r²SCAN run on SiSrON glass (38.6 at.% Si, 2.5 at.% Sr, 17.7 at.% O and 41.3 at.% N) (remark: a learned potential made the glass) finished: total dielectric constant (electronic + ionic) = 7.79
r²SCAN run on amorphous B54N36Si10 at 2.648 g/cm³ (remark: a learned potential made the glass) finished: total dielectric constant (electronic + ionic) = 13.9
r²SCAN run on silicon aluminum boron calcium oxide glass (Al/(Si+Al+B+Ca) = 0.17, B/(Si+Al+B+Ca) = 0.17, Ca/(Si+Al+B+Ca) = 0.17) (remark: a learned potential made the glass) finished: total dielectric constant (electronic + ionic) = 6.52
r²SCAN run on zinc germanium tungsten tin oxide glass (Ge/(Zn+Ge+W+Sn) = 0.21, W/(Zn+Ge+W+Sn) = 0.2, Sn/(Zn+Ge+W+Sn) = 0.05) (remark: a learned potential made the glass) finished: total dielectric constant (electronic + ionic) = 11.7
r²SCAN run on lanthanum hafnium lead oxide glass (Hf/(La+Hf+Pb) = 0.38, Pb/(La+Hf+Pb) = 0.12) (remark: a learned potential made the glass) finished: total dielectric constant (electronic + ionic) = 25.5
r²SCAN run on SiAlON glass (28.9 at.% Si, 12.4 at.% Al, 23.5 at.% O and 35.2 at.% N) (remark: a learned potential made the glass) finished: total dielectric constant (electronic + ionic) = 7.60
r²SCAN run on amorphous Si94Y6 oxynitride with 50% N (remark: a learned potential made the glass) finished: total dielectric constant (electronic + ionic) = 7.11
r²SCAN run on amorphous B42C41Si10H7 at 2.721 g/cm³ (remark: a learned potential made the glass) finished: total dielectric constant (electronic + ionic) = 12.3